crystal & symmetry & method & theoretical band gap E$_g$ [eV] \\
\hline
VSnO2 & R-3m & r2SCAN+SOC & 0.00 \\